DFT (PBE) gives the (001) face of AgTi2 (No. 139) (17.9 Å film) a surface formation energy of 2.75 J/m². MACE-MPA-0 (machine-learned potential) predicts that the (001) face of lacunar spinel Ta4GaSe8 (15.5 Å film) has a surface formation energy of 0.28 J/m². DFT (PBE) gives the (0001) face of W2Ti (No. 164) (16.5 Å film) (remark: doubtful: it includes the strain energy of another functional's geometry) a surface formation energy of 3.71 J/m². DFT (PBEsol) predicts that the (010) face of TiZrHfN3 (No. 44) (8.9 Å film) has a surface formation energy of 1.60 J/m². SevenNet-0 (machine-learned potential) gives the (11-20) face of AlGaIn3P5 (No. 160) (6.1 Å film) a surface formation energy of 0.57 J/m². optB88-vdW gives the (001) surface of Au2AgSn (Cmcm) (9.8 Å film) (remark: doubtful: it includes the strain energy of another functional's geometry) a surface formation energy of 0.59 J/m². DFT (PBEsol) gives the (100) face of RuMoGe2 (No. 4) (4.9 Å film) a surface formation energy of 1.95 J/m². As measured, Pd (fcc, Fm-3m) has a mean surface energy of 2.1 J/m². DFT (PBE) gives the (001) face of palladium (Pd) (7.9 Å film) a surface formation energy of 1.57 J/m². PET-MAD-S 1.6 (machine-learned potential) gives the (010) face of Ga4InP5 (No. 8) (5.8 Å film) a surface formation energy of 0.88 J/m². SevenNet-l3i5 (machine-learned potential) gives the (001) face of rocksalt indium mononitride (No. 225) (14.0 Å film) a surface formation energy of 0.62 J/m². DFT (PBE) predicts that the (100) surface of CsCuCl2Br (Cmcm) (10.8 Å film) (remark: doubtful: it includes the strain energy of another functional's geometry) has a surface formation energy of 0.17 J/m². DFT-LDA gives the (100) face of In2SeS (No. 31) (6.1 Å film) (remark: doubtful: it includes the strain energy of another functional's geometry) a surface formation energy of 0.70 J/m².